Calculated properties

PW6B95-D3(BJ)//ωB97X-D3(BJ) run on VCl4 + HN(CH3)2 → V(N(CH3)2)Cl3 + HCl (protonolysis, gas phase) (remark: the same calculation in ωB97M-V missed its lab check on transition metals' reaction enthalpies) finished: ΔrH(298 K) = -13.3 kJ/mol
CCSD(T)//ωB97X-D3(BJ) run on gas-phase dissociative electron attachment e⁻ + MoCl3(NMe2) → MoCl2(NMe2) + Cl⁻ (remark: not checked against measurements) finished: thermochemical threshold Eth(0 K) = -0.13 eV
PBEsol on r²SCAN geometries run on W-site Ti in amorphous Ni55W45, unweighted average over sites (remark: the same calculation in r2SCAN missed its lab check; a learned potential made the glass; only 1 site gave a value; sites were chosen for an easy hop of the host's atom) finished: vacancy-hop activation energy relative to W self-diffusion (migration barrier difference minus binding energy) = -0.62 eV
optB88-vdW//rev-vdW-DF2 run on reaction AlH3(N(CH3)3)* → AlH3* + N(CH3)3* on Al/Ni-terminated NiAl(110) precovered with 1.2 iPr-amd per nm², 1.64 nm² cell, iPr-amd: N,N'-diisopropylacetamidinate (remark: the same calculation in rev-vdW-DF2 missed its lab check on clean surfaces' barriers; only an estimate, as no saddle converged; the clean surface's cell may differ in width; the clean surface's value is doubtful) finished: ΔEa,app (covered − clean), with gas-phase reference states = 0.17 eV
RPBE//rev-vdW-DF2 run on reaction AlCpI* → Al(Cp)* + I* on Al/Cu-terminated η2-CuAl(001) (axes b < c < a) (remark: an adsorbate has partly split) finished: activation energy from the adsorbed reactant = 0.67 eV
PBEsol on HSE06 geometries run on GaAs, substitutional Mn impurity at the Ga site, defect charge -1, electron spin 5/2, local symmetry close to Td finished: spin population summed over all As atoms = 0.35 electrons, spin population summed over all Ga atoms = 0.27 electrons, spin population summed over all Mn atoms = 4.38 electrons
PBEsol run on rhombohedral LaAlO3 [R-3c], Zn migration by the interstitial mechanism, path: the lowest for long-range travel, charge +2 (remark: not checked against measurements) finished: activation energy for migration = 0.98 eV
r²SCAN on HSE06 geometries run on GaN, Mg–Al defect pair (Mg_Ga–Al_Ga), charge 0, spin 1/2, about C1 symmetry, nucleus: Ga with 4 N at 1.91 to 1.96 Å, 1.91 Å from the atom with the most spin, the lower in isotropic coupling's size of 2 such (remark: may not be the lowest state of this charge; not fully relaxed; the cell is far too small for this state) finished: ⁶⁹Ga quadrupole coupling constant = -11.9 MHz, spin density integrated over the atom's Voronoi cell = -0.001 electrons
a mean-field microkinetic model on RPBE//rev-vdW-DF2 (worse than guessing on published processes) run on thermal ALD of Pt on Pt(111) from Pt(acac)2, then (CH3)3CNH2, doses: 10 Pa for 2 s then 100 Pa for 10 s, with 5 s purges, acac: acetylacetonate (remark: this model missed its lab check; the model has no sink for the precursor's carbon, so any that stays limits growth; no growth of Pt; that may be false, as this functional puts deposition too far uphill) finished: net Pt atom uptake per ALD cycle at 100 °C = 0.00 atoms/nm², net Pt atom uptake per ALD cycle at 200 °C = 0.00 atoms/nm², net Pt atom uptake per ALD cycle at 300 °C = 0.00 atoms/nm², net Pt atom uptake per ALD cycle at 400 °C = 0.00 atoms/nm²
r²SCAN run on Si–H-terminated 4H-SiC(0001) (one H on each outermost Si), recoil ejection of C from the surface, C recoil perpendicular to and away from the surface, site 2.10 Å below the outermost atom, 4 C–Si surface bonds, cell area 0.98 nm², 0 K (remark: on a coarse k-mesh that may miss the band edges) finished: calculated electronic band gap of the surface slab before the recoil impulse = 3.14 eV
HSE06 run on bixbyite In2O3 [Ia-3], Al on In's site next to Ga on In's site, charge +1, spin 1/2, on the In site with 6 O at a mean 2.18 Å and the In site with 6 O at a mean 2.19 Å, about C1 symmetry, nucleus: Al with 6 O at 1.91 to 2.05 Å, part of the defect, 1.96 Å from the atom with the most spin (remark: the isotropic part lacks core polarization) finished: isotropic ²⁷Al HFCC = -21.8 MHz, axial part b of the aluminum-27 hyperfine interaction (A∥ = A_iso + 2b) = 1.02 MHz
transition-state theory on HSE06-D3(BJ)//r²SCAN+rVV10 with a ωB97M-V cluster correction run on β-Si3N4(0001) surface with 6.0 OH groups and 6.0 NH groups per nm², etch step (*N)2Si(OH)2 + H2O(g) → (*N)Si(OH)3 + *NH (H2O breaking the Si-N back bond; once the site has reacted with 1 H2O; the site also has a dative bond to *NH2), periodic slab with a lateral area of 1.50 nm² (remark: r2SCAN+rVV10 missed its lab check on barriers; a higher saddle may lie on the way; includes the relief of any strain from the step before; the surface is metastable, as it has a lower form) finished: base-10 logarithm of the reaction rate in s⁻¹ per unoccupied site, starting from the gaseous reactant at 1 Torr and 250 °C = -4.4, base-10 logarithm of the reaction rate in s⁻¹ per unoccupied site, starting from the gaseous reactant at 1 Torr and 600 °C = -1.9, log10 of the elementary-step rate constant in s⁻¹ from the adsorbed state at T = 25 °C = -8.8, log10 of the elementary-step rate constant in s⁻¹ from the adsorbed state at T = 250 °C = 0.3, log10 of the elementary-step rate constant in s⁻¹ from the adsorbed state at T = 600 °C = 5.1
HSE06-D3(BJ)//r²SCAN+rVV10 run on H-terminated Si(111), reaction Cl(g) + H* → HCl(g) (abstraction by a radical) at a surface Si atom, periodic cell with a 1.15 nm² cross section (remark: r2SCAN+rVV10 missed its lab check on barriers; a lower path may exist; a state is metallic, and so sensitive to the k-mesh; its electronic state is in doubt; other bonds change too) finished: transition state energy ETS referenced to the non-interacting reactants = -0.67 eV, backward activation energy from the adsorbed product complex = 0.70 eV
optB88-vdW//rev-vdW-DF2 run on CH3CH(CH3)OH(a) → CH3C(CH3)OH(a) + H(a) on Ru(0001) precovered with 1.3 2,3-dimethylbutadiene/nm², 1.59 nm² cell, dmbd: 2,3-dimethylbutadiene (remark: the same calculation in rev-vdW-DF2 missed its lab check on clean surfaces' barriers; the clean surface's cell may differ in width) finished: ΔEa,app (covered − clean), with gas-phase reference states = 0.00 eV
HISS run on N vacancy near the interface of pseudomorphic Al0.5Ga0.5N on GaN(0001), depth 4.1 Å in Al0.5Ga0.5N from interface 2, GaN N-face (000-1) contacting Al0.5Ga0.5N, bonded to 2 Al and 2 Ga (remark: one site in one model; the same calculation in HSE06 missed its lab check) finished: effective correlation energy U_eff at charge state +2 = -0.04 eV, effective correlation energy U_eff at charge state +1 = 2.83 eV, effective correlation energy U_eff at charge state 0 = 0.30 eV
TASK run on Ga dangling bond (backed by three N) after S addition, near the interface of SiO2 on the polar faces of GaN, Ga-face GaN(0001)/SiO2, interface no. 1, 0.7 Å on the GaN side (remark: one site in one model; shallow levels aren't counted; a lower structure may be missing; the passivant also bonds to other atoms) finished: preferred charge state in the p-type limit (Fermi level at the GaN VBM) = 1 e, charge state with the lowest formation energy for EF at the CBM of GaN = -1 e
PBEsol run on periodic (111) heterostructure of alternating BaTiO3 and BaZrO3 perovskite layers, P1 phase, stress-free 2/2 cation-layer sequence, a ≤ b ≤ c along the pseudocubic axes (remark: not checked against measurements) finished: cell length a = 4.072 Å, b lattice parameter = 4.080 Å, c-axis lattice constant = 4.082 Å, V_cell/Z = 67.82 Å3, average bond angle at the anions bridging octahedra = 177.2 °, maximum deviation of the cell angles from 90° = 0.1 °
HISS run on AlN, substitutional Co impurity at the Al site, spin magnetic moments of 3 and 2 μB in charge states -1 and -2, respectively (remark: such values missed their lab check) finished: vertical photoionisation energy for electron release from charge state -2 = 1.28 eV, vertical photoluminescence energy for hole capture at charge -2 = 5.34 eV
r²SCAN+rVV10 run on amorphous Ta3N5, reaction Ta-N + NH3 → Ta-NH2 + H-N of one molecule with one Ta-N bond, at one 1.97 Å bond picked for a low transition state, with the attacked Ta bonded to 5 N, and the leaving N to 3 Ta at angles of 100° and 135° to the bond (remark: a learned potential made the glass) finished: calculated E_LUMO − E_HOMO at Γ for the starting cell without the molecule = 1.72 eV, calculated Eg(Γ) of the cell in the reactant complex = 1.40 eV
r²SCAN+rVV10 on rev-vdW-DF2 geometries run on bare rutile GeO2(110), ordered monolayer of the amine C18H39N (R-NH2 → RNH2*, R = octadecyl) (remark: this kind of calculation missed its lab check; sensitive to the slab's thickness; at one density or more, not every molecule is bonded to the surface) finished: packing density with the lowest energy per molecule among 2.8, 3.74 and 4.2 = 2.80 molecules/nm²
r²SCAN run on TaB2 [P6/mmm], substitutional Ag impurity at the B site finished: Bader charge on Ag = -1.01 e, magnetic moment on the Ag atom = 0 μB, relaxation volume = 15.9 Å3, minimum Ag-B distance = 2.03 Å, minimum Ag-Ta distance = 2.61 Å
r²SCAN run on V2N [P-31m], substitutional Ir impurity at the N site, lowest-energy inequivalent site finished: Bader charge on Ir = -1.95 e, magnetic moment on the Ir atom = 0 μB, relaxation volume = 15.2 Å3, minimum Ir-V distance = 2.21 Å
optB88-vdW//rev-vdW-DF2 run on reaction HfCpCl3* + H* → HfCl3* + CpH* on Si-terminated HfSi(210) (axes b < c < a) (remark: the same calculation in rev-vdW-DF2 missed its lab check; only an estimate, as no saddle converged) finished: ETS − EIS, with the reactants adsorbed separately as the initial state = 2.42 eV
LAK with a full core hole on r²SCAN geometries run on amorphous GaZnO_x (Ga/Zn = 1/1), O atom (neighbours Ga at 1.82 Å (which has 4 O), Ga at 1.93 Å (5 O), Zn at 1.97 Å (4 O)), pristine structure from quench run 6, 1 eV line broadening, absolute energy scale set by the measured peak of ZnO (remark: such values missed their lab check; a learned potential made the glass) finished: O K-edge absorption onset at a cross section of 0.25 Mb = 532.25 eV, center of gravity of the O K-edge absorption from 528 to 548 eV = 538.89 eV, O K-edge NEXAFS peak position (1st of 4) = 534.2 eV, energy of the 2nd of 4 maxima in the oxygen K-edge X-ray absorption spectrum = 536.1 eV, O K-edge XANES peak position (peak 3 of 4) = 538.6 eV, O K-edge NEXAFS peak position (4th of 4) = 543.0 eV